First-principles data

r²SCAN+SOC gives Ti2PdPtGe2 (P-4m2) a ΔE_mix vs. F-43m TiPtGe and F-43m TiPdGe of 1.402 meV per atom.